Computed values

Calculations on tetragonal CuW₅ (space group P4/mmm) with DFT-r2SCAN yield a volume of 15.2 Å³/atom.
Calculations on orthorhombic TaHfN (space group Cmmm) with DFT-PBEsol yield a density of states within about 0.2 eV of the Fermi level of 0.495 states/eV per atom, a Drude plasma energy (mean over directions) of 4.753 eV and a resistivity times mean free path, ρλ (mean over directions) of 11.48 10⁻¹⁶ Ω m².
Calculations on ScNiC2 (space group P4/nmm) with optB88-vdW yield a volume of 10.3 Å³/atom.
Calculations on VSi3C4 (space group Cm) with DFT-PBEsol yield a density of states within about 0.2 eV of the Fermi level of 0.333 states/eV per atom, a spin polarisation near the Fermi level of 48.13 % and a largest spin moment on one atom of 0.612 μB.
With DFT-r2SCAN, we obtain for BeZn3Se4 (space group P-43m) a highest zone-centre vibration of the computed cell of 446.3 cm⁻¹ and an energy of mixing from ZnSe and BeSe in the F-43m structure of 16.68 meV/atom.
Calculations on hexagonal KBrCl₂ (space group P6₃/mmc) with mTASK yield an electron effective mass of 2.11 m_e.
With DFT-HSE06, we obtain for monoclinic V₄Ta₂N₃ (space group C2/m) a calculated band gap of 0.00 eV.
Calculations on monoclinic BiZn₃ClI₂ (space group Pm) with r2SCAN+D4+SOC yield a hole mass (harmonic mean over directions) of 0.160 m_e.
With GFN1-xTB (tight binding), we obtain for gamma-Si₃N₄ (+2.4% uniaxial strain along [001], other dimensions held) an energy relative to the unstrained cell of 7.207 meV/atom and a uniaxial stress, positive in tension of 10.45 GPa.
Calculations on CuAl3 (space group P-3m1) with optB88-vdW yield a density of states within about 0.2 eV of the Fermi level of 0.303 states/eV per atom and a mean Fermi velocity of 11.00 10⁵ m/s.
With DFT-PBEsol, we obtain for rhombohedral SnGe₂C (space group R3m) (+1% biaxial strain in the (0001) plane) a density of states within about 0.2 eV of the Fermi level of 0.071 states/eV per atom, an energy relative to the unstrained cell of 2.447 meV/atom and a mean in-plane stress, positive in tension of 2.021 GPa.
With DFT-HSE06, we obtain for cubic TaRbF₃ (space group Pm-3m) (-2.25% biaxial strain in the (001) plane, other dimensions held) (remark: without LO-TO splitting) a highest zone-center phonon of 504 cm-1.